According to r2SCAN, TlRh2O4 [R-3m] has a volume of 15.0 Å³/atom.

At the HSE06 level, Ca3P2 [C2/m] shows a theoretical least direct gap of 2.58 eV.

According to HSE06, ordered K<sub>0.5</sub>Na<sub>2.5</sub>Si<sub>2</sub>B<sub>6</sub> [P3m1] has a theoretical band gap of 1.53 eV.

At the r2SCAN+rVV10 level, Ni<sub>5</sub>CsGe<sub>3</sub> [P4/mmm] shows an energy of formation of -0.19 eV/atom.

At the r2SCAN, against HSE06's band edges level, H in an interstitial position (H<sub>i</sub>) in Ba<sub>2</sub>As<sub>7</sub>I [P2<sub>1</sub>3] shows a defect's donor level, below the conduction-band bottom of 0.98 eV, a defect's acceptor level, above the valence-band top of 1.29 eV and a defect's deepest level, from the nearer band edge of 0.98 eV.

At the r2SCAN level, In2Ta4O11 [R-3c] shows an energy of formation of -2.69 eV/atom.

At the r2SCAN level, a TaAlN<sub>2</sub>(10-11) slab [P6<sub>3</sub>/mmc] shows a surface energy of 2.69 J/m2.

At the r2SCAN level, a NbCu<sub>2</sub>KS<sub>4</sub>(010) slab [Ama2] shows a surface energy of 0.13 J/m2.

According to HSE06, MgBiSbO<sub>6</sub> [P4<sub>2</sub>nm] has a theoretical band gap of 1.83 eV.

According to r2SCAN, BeFe<sub>2</sub>B<sub>2</sub> [P4/mbm] has a bulk modulus of 239 GPa.

According to r2SCAN+rVV10, a WTaCsN<sub>4</sub>(112) slab [I-4] has a surface energy of 1.53 J/m2.

At the evGW0 level, Ba2Sr4Al3Sb3O18 [P-3m1] shows a theoretical band gap of 4.91 eV.